Simulation summary

Calculations on a Bi2MoO6 (100) (Pca21)/MoSe2 (0001) (P63/mmc) stack with r2SCAN+rVV10 yield a work of separation of 0.337 J/m², a shortest distance across of 3.00 Å and an interface dipole of 0.254 eV.
With r2SCAN+rVV10, we obtain for a CaZnF4 (001) (I41/a)/SrZnF4 (001) (I41/a) stack a work of separation of 1.38 J/m², a shortest distance across of 2.35 Å and an interface dipole of 0.223 eV.
Calculations on a ZrGeO4 (112) (I41/a)/MoTe2 (0001) (P63/mmc) stack with r2SCAN+rVV10 yield a work of separation of 0.440 J/m², a shortest distance across of 3.06 Å and an interface dipole of 0.368 eV.
With r2SCAN+rVV10, we obtain for a La (0001) (P63/mmc)/CaO (100) (Fm-3m) stack (remark: this method failed a lab check: work of separation) a work of separation of 0.749 J/m².
Calculations on TaN-terminated Ta2N (10−11) with a Nb (110) overlayer with r2SCAN+rVV10 yield a work of separation of 3.59 J/m², a work of adhesion (at most twice the metal's surface energy) of 3.59 J/m², a contact angle of 63.3 degrees and a spacing of 1.79 Å.
Calculations on a W (100) (Im-3m)/TeO3 (12-32) (R-3c) stack with r2SCAN+rVV10 (remark: this method failed a lab check: work of separation) yield a work of separation of 5.40 J/m².
Calculations on P42/nmc ZrO2(100) on Fd-3m Si(100) with r2SCAN+rVV10 yield a work of separation of 1.53 J/m², a shortest distance across of 1.70 Å and an interface dipole of -1.87 eV.
With r2SCAN+rVV10, we obtain for Fm-3m Pd(111) on P-6m2 WN(0001), fit 3 a work of separation of 5.43 J/m², a shortest distance across of 2.45 Å and a contact potential of -0.0381 eV.
With r2SCAN+rVV10, we obtain for Imma MgB7(001) on Imma Zn2SnO4(101) [spinel (111)] a work of separation of 2.33 J/m², a shortest distance across of 1.48 Å and an interface dipole of 0.331 eV.
With r2SCAN+rVV10, we obtain for Fm-3m YN(100) on Fm-3m LiCl(100) a work of separation of 1.13 J/m², a shortest distance across of 2.22 Å and an interface dipole of -1.27 eV.
Calculations on Fm-3m BaF2(110) on I-42d MgSiAs2(001) with r2SCAN+rVV10 yield a work of separation of 0.461 J/m², a shortest distance across of 1.91 Å and an interface dipole of -1.70 eV.
With r2SCAN+rVV10, we obtain for a CoSi (110) (P213)/ZrO2 (100) (P42/nmc) stack (remark: this method failed a lab check: work of separation) a work of separation of 1.40 J/m².
Calculations on a BaO (100) (Fm-3m)/Sb2Se3 (100) (Pnma) stack with r2SCAN+rVV10 yield a work of separation of 0.313 J/m², a shortest distance across of 3.32 Å and an interface dipole of -0.807 eV.
Calculations on a RbF (100) (Fm-3m)/ZnAs2 (100) (P21/c) stack with r2SCAN+rVV10 yield a work of separation of 0.434 J/m², a shortest distance across of 2.06 Å and an interface dipole of -2.42 eV.
Calculations on P-3m1 PtSe2(0001) on Fd-3m Bi2Ru2O7(111) with r2SCAN+rVV10 yield a work of separation of 0.692 J/m², a shortest distance across of 2.68 Å and a contact potential of 1.24 eV.
Calculations on a WN (10-10) (P-6m2)/CaS (100) (Fm-3m) stack, fit 2 with r2SCAN+rVV10 (remark: this method failed a lab check: work of separation) yield a work of separation of 0.440 J/m².
Calculations on Fm-3m NaCl(110) on P3121 Se(10-10) with r2SCAN+rVV10 yield a work of separation of 0.205 J/m², a shortest distance across of 3.13 Å and an interface dipole of 0.0883 eV.
Calculations on a TaS2 (0001) (P63/mmc)/Hf (0001) (P63/mmc) stack, fit 2 with r2SCAN+rVV10 yield a work of separation of 4.80 J/m², a shortest distance across of 2.58 Å and a contact potential of 1.40 eV.
Calculations on a PbS (100) (Fm-3m)/Dy2O3 (110) (Ia-3) stack with r2SCAN+rVV10 yield a work of separation of 0.820 J/m², a shortest distance across of 2.25 Å and an interface dipole of 0.989 eV.
Calculations on a PdAs2 (110) (Pa-3)/CoSi2 (110) (Fm-3m) stack with r2SCAN+rVV10 yield a work of separation of 2.06 J/m², a shortest distance across of 2.24 Å and a contact potential of -0.267 eV.
Calculations on P63/mcm Zr5Ge3(10-10) on F-43m ZnSe(110) with r2SCAN+rVV10 (remark: this method failed a lab check: work of separation) yield a work of separation of 2.11 J/m².
With r2SCAN+rVV10, we obtain for a V2B3 (010) (Cmcm)/SrHfO3 (010) (Pnma) stack (remark: this method failed a lab check: work of separation) a work of separation of 3.44 J/m².
With r2SCAN+rVV10, we obtain for a MgTi2O5 (001) (Cmcm)/V2O5 (001) (P21/m) stack a work of separation of 0.351 J/m², a shortest distance across of 2.13 Å and an interface dipole of -1.64 eV.
With r2SCAN+rVV10, we obtain for I4/m Ti5Te4(110) on P63mc AlN(11-20) (remark: this method failed a lab check: work of separation) a work of separation of 0.988 J/m².